Simulation summary

## the aqueous cleavage of the In-O bond of [In(OH)3-OSi(OH)3]⁻ (a cluster model of a silicate of In) by H2O2 (keeping its O-O bond), 3 further explicit waters, etchant at 1 mol/L, a path on which the metal first binds the new group
r²SCAN-D4/SMD//B3LYP-D4 results
remark: this method missed its lab check; the change with temperature is unreliable; the metal has fewer neighbors than in many solids, so may react far more easily than its film; the metal may hold too few waters; ωB97M-V's barriers on metals are below measured ones; forms with a further bridge, which can be much lower, were left out
log10 of the Eyring rate constant per bond (s⁻¹) at 80 °C and 1 M etchant: 6.8

## the aqueous oxidation of the Si-Si bond of SiH(OH)-Si on an edge of a ten-atom cage cut from silicon and capped with H, as on a (100) face (a cluster model of silicon) by H2O2 with HF, 3 further explicit waters, etchant at 1 mol/L, its parts already together, multistep oxidation
r²SCAN-D4/SMD//B3LYP-D4 results
remark: this method missed its lab check; the change with temperature is unreliable
log10 of the Eyring rate constant per bond (s⁻¹) at 80 °C and 1 M preassociated etchant: 3.4